Crystal  Symmetry  Functional  Remark  E_f [eV atom⁻¹]  lab value
kesterite CZTSe  I-4  SOGGA  -  -0.34  formation enthalpy = -391.91 kJ/mol (298 K, calorimetry from elements)
Mo2N  P42/mnm  r²SCAN-L  -  -0.26  Mo2N (phase not stated): formation enthalpy = -19.5 kcal/mol, or -0.2819 eV/atom (298 K)
Sr2SnP2  Immm  RPA@r²SCAN  -  -0.84  -
CrNi3  P63/mmc  MACE-MPA-0 (machine-learned potential)  not the ground state  -0.01  -